DFT results

At the HSE06 level, the Ge-Si pair (Ge$_{\mathrm{Zr}}$–Si$_{\mathrm{Zr}}$) in monoclinic ZrO$_2$ [#14] (charge -1, spin 1/2, about C1 symmetry, nucleus: O with 1 Ge at 1.85 Å and 2 Zr at 2.07 to 2.17 Å, 1.85 Å from the atom with the most spin) (remark: this charge is never the stable one) shows a principal ¹⁷O hyperfine value (smallest in size) of -38.2 MHz, a principal ¹⁷O hyperfine value (middle in size) of -38.4 MHz, a principal ¹⁷O hyperfine value (largest in size) of -81.8 MHz and a core-polarization part of the isotropic ¹⁷O hyperfine coupling of 11.3 MHz.
At the HSE06 level, the C-vacancy pair (C$_{\mathrm{O}}$–V$_{\mathrm{O}}$) in HfO$_2$ [#29] (charge +3, spin 1/2, on the O site with 3 Hf at a mean 2.10 Å and the O site with 4 Hf at a mean 2.18 Å, about C1 symmetry, nucleus: O with 4 Hf at 2.12 to 2.32 Å, 2.77 Å from the atom with the most spin) (remark: the electron may be partly the host's own) shows a principal ¹⁷O hyperfine value (smallest in size) of -9.42 MHz, a principal ¹⁷O hyperfine value (middle in size) of -9.52 MHz, a principal ¹⁷O hyperfine value (largest in size) of -24.1 MHz and a core-polarization part of the isotropic ¹⁷O hyperfine coupling of 3.60 MHz.